DFT results

Compound & Space group & Case & Theory & Remark & Result \\
\hline
Ag2HgSnS4 & I-42m & +0.5% uniaxial strain along [001] & r2SCAN & - & mean transverse strain -0.217 % \\
Sn$_{2}$Te$_{2}$SeS & Pm & - & PET-OMat-S (machine-learned potential) & without LO-TO splitting & top optical phonon 259 cm⁻¹ \\
GaBP2 & P3m1 & +1.6% biaxial strain in the (10-10) plane & PBEsol on HSE06 bands + spin-orbit coupling & doubtful & electron mobility at 300 K (normal to the strained plane) 358.3 cm²/(V s) \\
Mg$_{3}$Mn$_{2}$HgTe$_{6}$ & P3m1 & - & PBEsol & not the ground state & lowest optical phonon at the zone centre (negative if imaginary) 16.83 cm⁻¹ \\